ordered Ga₀.₁₂₅Al₀.₈₇₅N (No. 8), substitutional carbon impurity at the gallium site, ordered alloy by HSE06 (remark: a charge may not be stable; this method missed its lab check on levels) → full width at half maximum of the emission band at 300 K for hole capture at charge 0 0.82 eV
cubic In₂O₃, substitutional rhodium impurity at the indium site, Wyckoff 8a site, 6-fold coordinated by O, mean neighbour distance 2.18 Å by DD-RSH-CAM → full width at half maximum of the emission band at 300 K for hole capture at charge 0 0.56 eV
zincblende Ge₀.₅Si₀.₅ (No. 216), substitutional tantalum impurity at the silicon site by HSE06 → emission FWHM at 300 K for electron capture in charge state +1 0.17 eV
Y₃Al₅O₁₂ garnet, substitutional sodium impurity at the yttrium site by HSE06 → emission FWHM at 300 K for electron capture in charge state -1 0.75 eV
ZnInGaO₄ (No. 160), substitutional cerium impurity at the gallium site by DD-RSH-CAM (remark: not checked against measurements) → full width at half maximum of the emission band at 300 K for hole capture at charge 0 0.75 eV
diamond cubic Si (Fd-3m), interstitial Mn by HSE06 (remark: a lower state may be missing; this method missed its lab check on levels) → emission FWHM at 300 K for electron capture in charge state +2 0.17 eV
rutile TiO₂ (No. 136), substitutional molybdenum impurity at the titanium site by HSE06 → full width at half maximum of the emission band at 300 K for hole capture at charge +1 0.71 eV
ferroelectric LiNbO₃, substitutional fluorine impurity at the oxygen site by HSE06 (remark: this method missed its lab check on levels) → full width at half maximum of the emission band at 300 K for hole capture at charge 0 0.70 eV
ordered Sc₀.₁₂₅Al₀.₈₇₅N (No. 8), interstitial silicon, ordered alloy by DD-RSH-CAM (remark: a lower state may be missing; the guest may have taken a host atom's site; a charge may not be stable; this method missed its lab check on levels) → full width at half maximum of the emission band at 300 K for hole capture at charge +3 0.65 eV
baddeleyite (ZrO₂), interstitial magnesium by HSE06 (remark: a lower state may be missing; a charge may not be stable; this method missed its lab check on levels) → full width at half maximum of the emission band at 300 K for hole capture at charge +1 0.64 eV
wurtzite CdS, substitutional tungsten impurity at the cadmium site by DD-RSH-CAM → full width at half maximum of the emission band at 300 K for hole capture at charge +1 0.43 eV
2H-WSe₂ (No. 194), substitutional indium impurity at the tungsten site by HSE06 (remark: not checked against measurements) → emission FWHM at 300 K for electron capture in charge state 0 0.16 eV
monoclinic Ga₂O₃, substitutional cerium impurity at the gallium site, 4i Wyckoff site, 6 O neighbours, mean distance 2.00 Å by DD-RSH-CAM (remark: not checked against measurements) → full width at half maximum of the emission band at 300 K for hole capture at charge 0 0.77 eV
Si2CN4 (Aea2), Mg on Si's site by HSE06 → emission FWHM at 300 K for electron capture in charge state -1 0.78 eV
ordered Hf₀.₅Zr₀.₅O₂ (No. 65), substitutional nitrogen impurity at the oxygen site, 4g site, 1 × Hf + 2 × Zr at avg. 2.10 Å by DD-RSH-CAM (remark: this method missed its lab check on levels) → emission FWHM at 300 K for electron capture in charge state 0 0.74 eV
4H-SiC, substitutional oxygen impurity at the carbon site, 2b site, CN = 4 (Si), d_avg = 1.88 Å by HSE06 → full width at half maximum of the emission band at 300 K for hole capture at charge +1 0.48 eV